Computed values

With r2SCAN+rVV10, we obtain for B1 neodymium monoantimonide an absorption of a small sphere in water (400 to 700 nm) of 13 μm²/μm³ and an absorption of a small sphere in water (700 to 1350 nm) of 5.9 μm²/μm³. Calculations on Au2InBi (Pm, no. 6) with DFT (r2SCAN) yield an absorption of a small sphere in water (400 to 700 nm) of 10 μm²/μm³ and an absorption of a small sphere in water (700 to 1350 nm) of 2.1 μm²/μm³. Calculations on Sr2Pt3Zn6 (P-62m, no. 189) with DFT (r2SCAN) yield an absorption of a small sphere in water (400 to 700 nm) of 22 μm²/μm³ and an absorption of a small sphere in water (700 to 1350 nm) of 4.4 μm²/μm³. With DFT (r2SCAN), we obtain for HfPd4Zn2Ga (P4/mmm, no. 123) an absorption of a small sphere in water (400 to 700 nm) of 17 μm²/μm³ and an absorption of a small sphere in water (700 to 1350 nm) of 7.4 μm²/μm³. Calculations on HfNb2Ga4 (I4/mmm, no. 139) with DFT (r2SCAN) yield an absorption of a small sphere in water (400 to 700 nm) of 12 μm²/μm³ and an absorption of a small sphere in water (700 to 1350 nm) of 4.7 μm²/μm³. With DFT (r2SCAN), we obtain for Ta4Zn3 (P6/mmm, no. 191) an absorption of a small sphere in water (400 to 700 nm) of 14 μm²/μm³ and an absorption of a small sphere in water (700 to 1350 nm) of 4.3 μm²/μm³. With DFT (r2SCAN), we obtain for Sc4Pd3Ge (R-3m, no. 166) an absorption of a small sphere in water (400 to 700 nm) of 22 μm²/μm³ and an absorption of a small sphere in water (700 to 1350 nm) of 8.8 μm²/μm³. Calculations on TiVFe4 (F-43m) with DFT (r2SCAN) yield an absorption of a small sphere in water (400 to 700 nm) of 13 μm²/μm³ and an absorption of a small sphere in water (700 to 1350 nm) of 3.6 μm²/μm³. Calculations on La2Au4Zn3Sn (P-4m2) with DFT (r2SCAN) yield an absorption of a small sphere in water (400 to 700 nm) of 23 μm²/μm³ and an absorption of a small sphere in water (700 to 1350 nm) of 5.0 μm²/μm³. Calculations on Rh6ZnGa5 (Cmmm, no. 65) with DFT (r2SCAN) yield an absorption of a small sphere in water (400 to 700 nm) of 15 μm²/μm³ and an absorption of a small sphere in water (700 to 1350 nm) of 6.5 μm²/μm³. With r2SCAN+rVV10, we obtain for Ca2Os2I (P63/mmc, no. 194) an absorption of a small sphere in water (400 to 700 nm) of 14 μm²/μm³ and an absorption of a small sphere in water (700 to 1350 nm) of 6.8 μm²/μm³. With DFT (r2SCAN), we obtain for Y2AgAl8 (P4/mmm, no. 123) an absorption of a small sphere in water (400 to 700 nm) of 9.2 μm²/μm³ and an absorption of a small sphere in water (700 to 1350 nm) of 5.4 μm²/μm³. Calculations on Y2PdPt2 (P4/mbm, no. 127) with DFT (r2SCAN) yield an absorption of a small sphere in water (400 to 700 nm) of 17 μm²/μm³ and an absorption of a small sphere in water (700 to 1350 nm) of 6.7 μm²/μm³. Calculations on Sc8Ru2Pt (Imm2, no. 44) with DFT (r2SCAN) yield an absorption of a small sphere in water (400 to 700 nm) of 13 μm²/μm³ and an absorption of a small sphere in water (700 to 1350 nm) of 4.4 μm²/μm³. Calculations on SrIrIn3Ga (Pmma, no. 51) with DFT (r2SCAN) yield an absorption of a small sphere in water (400 to 700 nm) of 11 μm²/μm³ and an absorption of a small sphere in water (700 to 1350 nm) of 4.5 μm²/μm³. With DFT (r2SCAN), we obtain for Sc2TiTaN4 (P2/m, no. 10) an absorption of a small sphere in water (400 to 700 nm) of 46 μm²/μm³ and an absorption of a small sphere in water (700 to 1350 nm) of 3.4 μm²/μm³. With DFT (r2SCAN), we obtain for YPt5 (Cmmm) an absorption of a small sphere in water (400 to 700 nm) of 14 μm²/μm³ and an absorption of a small sphere in water (700 to 1350 nm) of 4.5 μm²/μm³. Calculations on cubic Laves phase GdRh2 with DFT (r2SCAN) yield an absorption of a small sphere in water (400 to 700 nm) of 13 μm²/μm³ and an absorption of a small sphere in water (700 to 1350 nm) of 3.0 μm²/μm³. Calculations on SrNi2Ga9 (P6/mmm, no. 191) with DFT (r2SCAN) yield an absorption of a small sphere in water (400 to 700 nm) of 10 μm²/μm³ and an absorption of a small sphere in water (700 to 1350 nm) of 3.0 μm²/μm³. Calculations on CaSn (Cmcm, no. 63) with DFT (r2SCAN) yield an absorption of a small sphere in water (400 to 700 nm) of 13 μm²/μm³ and an absorption of a small sphere in water (700 to 1350 nm) of 4.4 μm²/μm³. Calculations on CoNi6Rh (P4/mmm, no. 123) with DFT (r2SCAN) yield an absorption of a small sphere in water (400 to 700 nm) of 12 μm²/μm³ and an absorption of a small sphere in water (700 to 1350 nm) of 3.3 μm²/μm³. Calculations on MgHfPt2 (Cmcm, no. 63) with DFT (r2SCAN) yield an absorption of a small sphere in water (400 to 700 nm) of 28 μm²/μm³ and an absorption of a small sphere in water (700 to 1350 nm) of 4.3 μm²/μm³. Calculations on HfPt3Al (C2/m, no. 12) with DFT (r2SCAN) yield an absorption of a small sphere in water (400 to 700 nm) of 14 μm²/μm³ and an absorption of a small sphere in water (700 to 1350 nm) of 5.1 μm²/μm³. With DFT (r2SCAN), we obtain for Ca8Cu3In4N5 (Immm) an absorption of a small sphere in water (400 to 700 nm) of 15 μm²/μm³ and an absorption of a small sphere in water (700 to 1350 nm) of 3.1 μm²/μm³.